DFT results

ZrO(NO3)2 (C2/c, monoclinic) by r2SCAN+rVV10 => average volume per atom 13.3 Å³ per atom
SrNbWTe5 (P21/m) by r2SCAN => average volume per atom 30.8 Å³ per atom
intermetallic Cr2Mn2Ir3Pt (P-4m2, tetragonal) by r2SCAN => average volume per atom 13.8 Å³ per atom
intermetallic NbSn (P2_13, cubic) by r2SCAN => average volume per atom 20.2 Å³ per atom